amorphous InGaZnO4 of low density (4.75 g/cm³), O atom (bonded to 1 In, 1 Ga and 1 Zn; to 2 In, 1 Ga and 1 Zn without the defect; 2.37 Å from the defect) at interstitial H (charge -1; as a hydroxyl; nearest metals In at 2.5 Å, Zn at 2.5 Å, In at 2.8 Å, Ga at 2.9 Å and In at 3.0 Å) | HSE06 on r²SCAN geometries (remark: such values missed their lab check; a learned potential made the glass; metals trap two of the electrons, and in HSE06 such forms are almost never as stable as charge +1) | ¹⁷O C_Q: 5.27 MHz